formula & system & functional & remark & width of a shear stacking boundary according to the Frenkel-Kontorova model [nm] \\
\hline
bilayer of α-In2Se3-type Ga2Se3 (fourfold side down) on α-In2Se3-type Ga2Se3 (fourfold side up) sliding from AcBbA BcCaB to AcBbA CaAbC stacking & sites lettered from the bottom, anions in capitals & r2SCAN+rVV10 & this method missed its lab check & 4.32 \\
stack of two identically oriented MoS$_{2}$ monolayers gliding from the AbA BcB to the AbA CaC arrangement & at -2% biaxial strain, sites lettered from the bottom, anions in capitals & r2SCAN+rVV10 & this method missed its lab check & 4.48 \\
an antiparallel bilayer of SnS2 sliding from AbC AcB to AbC BaC stacking & at +2% biaxial strain, sites lettered from the bottom, anions in capitals & r2SCAN+rVV10 & this method missed its lab check & 3.53 \\
bilayer GaSe (parallel, AbbA BccB → AbbA CaaC sliding) & sites lettered from the bottom, anions in capitals & optB86b-vdW & the same calculation in r2SCAN+rVV10 missed its lab check; sensitive to the choice of valence shells & 4.20 \\
antiparallel SnSe$_{2}$ bilayer undergoing an interlayer translation from the AbC AcB to the AbC BaC registry & at -4% biaxial strain, sites lettered from the bottom, anions in capitals & DFT (LDA) & the same calculation in r2SCAN+rVV10 missed its lab check & 3.34 \\
a parallel bilayer of H-MoTe2 sliding from AbA BcB to AbA CaC stacking & at +4% biaxial strain, sites lettered from the bottom, anions in capitals & rev-vdW-DF2 & the same calculation in r2SCAN+rVV10 missed its lab check; sensitive to the choice of valence shells & 2.68 \\
α-In$_{2}$Se$_{3}$/α-In$_{2}$Se$_{3}$ bilayer (top layer fourfold side up, bottom layer fourfold side down) undergoing interlayer translation from AbBcA BaCcB to AbBcA CbAaC & under a vertical pressure of 1 GPa, sites lettered from the bottom, anions in capitals & rev-vdW-DF2 & the same calculation in r2SCAN+rVV10 missed its lab check; a layer's own planes slip at some shifts, so it may keep its form only by symmetry; sensitive to the choice of valence shells & 2.61 \\
an antiparallel bilayer of HfS2 sliding from AbC AcB to AbC BaC stacking & under a vertical pressure of 8 GPa, sites lettered from the bottom, anions in capitals & DFT (LDA) & the same calculation in r2SCAN+rVV10 missed its lab check & 2.26 \\
an antiparallel bilayer of PtSe2 sliding from AbC AcB to AbC BaC stacking & under a vertical pressure of 2 GPa, sites lettered from the bottom, anions in capitals & DFT (LDA) & the same calculation in r2SCAN+rVV10 missed its lab check & 2.00 \\
antiparallel PtS$_{2}$ bilayer undergoing an interlayer translation from the AbC AcB to the AbC BaC registry & under a vertical pressure of 1 GPa, sites lettered from the bottom, anions in capitals & optB86b-vdW & the same calculation in r2SCAN+rVV10 missed its lab check; sensitive to the choice of valence shells & 2.56 \\
a parallel bilayer of MoSe2 sliding from AbA BcB to AbA CaC stacking & under a vertical pressure of 2 GPa, sites lettered from the bottom, anions in capitals & optB86b-vdW & the same calculation in r2SCAN+rVV10 missed its lab check; sensitive to the choice of valence shells & 2.83 \\
antiparallel HfSe$_{2}$ bilayer undergoing an interlayer translation from the AbC AcB to the AbC BaC registry & under a vertical pressure of 8 GPa, sites lettered from the bottom, anions in capitals & optB86b-vdW & the same calculation in r2SCAN+rVV10 missed its lab check; sensitive to the choice of valence shells & 2.08 \\
stack of two identically oriented WSe$_{2}$ monolayers gliding from the AbA BcB to the AbA CaC arrangement & at -2% biaxial strain, sites lettered from the bottom, anions in capitals & optB86b-vdW & the same calculation in r2SCAN+rVV10 missed its lab check; sensitive to the choice of valence shells & 4.55 \\
bilayer of α-In2Se3-type In2S3 (fourfold side down) on α-In2Se3-type In2S3 (fourfold side up) sliding from AcBbA BcCaB to AcBbA CaAbC stacking & sites lettered from the bottom, anions in capitals & rev-vdW-DF2 & the same calculation in r2SCAN+rVV10 missed its lab check; a layer's own planes slip at some shifts, so it may keep its form only by symmetry; sensitive to the choice of valence shells & 3.59 \\
antiparallel ZrSe$_{2}$ bilayer undergoing an interlayer translation from the AbC AcB to the AbC BaC registry & under a vertical pressure of 4 GPa, sites lettered from the bottom, anions in capitals & r2SCAN+rVV10 & this method missed its lab check & 2.72 \\
stack of two identically oriented WS$_{2}$ monolayers gliding from the AbA BcB to the AbA CaC arrangement & at -1% biaxial strain, sites lettered from the bottom, anions in capitals & rev-vdW-DF2 & the same calculation in r2SCAN+rVV10 missed its lab check; sensitive to the choice of valence shells & 4.37 \\